wurtzite-structure MgO with 8 of its Mg atoms replaced by Zn, 16 formula units per cell, one SQS supercell, lattice and ions fully relaxed by DFT-LDA (remark: not checked against measurements; the wurtzite cell's phonons weren't tested) -> energy relative to rock salt 37.7 meV per formula unit
wurtzite-structure CaO with 2 of its Ca atoms replaced by Be, 16 formula units per cell, one SQS supercell, lattice and ions fully relaxed by DFT (PBEsol) (remark: not checked against measurements; the wurtzite cell's phonons weren't tested) -> energy relative to rock salt 133.1 meV per formula unit